Calculated properties

| Crystal | Symmetry | Theory | Remark | Bulk over shear modulus | Longitudinal sound speed [km/s] | Transverse sound speed [km/s] | Mean sound speed [km/s] | Debye temperature [K] | Minimum lattice thermal conductivity [W/(m K)] |
|---|---|---|---|---|---|---|---|---|---|
| Rh$_3$Ni$_3$MgP$_4$ | P-6m2 | DFT (r2SCAN) | metallic, and in good metals electrons carry most of the heat | 3.17 | 6.21 | 2.92 | 3.29 | 419 | 1.2 |